{"formula": "initially bare TiN(100), then modified (N replaced by 2 O: 5.6 per nm²)", "case": "recoil ejection of O from the surface, O recoil perpendicular to and away from the surface, site 0.02 Å below the outermost atom, 2 O–Ti surface bonds, cell area 0.71 nm², 0 K", "xc": "r²SCAN", "mean length of its O-Ti bonds to the surface (before the kick) [Å]": 1.86, "Bader charge of the kicked O (before the kick) [e]": -1.05, "mean Bader charge of the Ti bonded to it (before the kick) [e]": 2.08}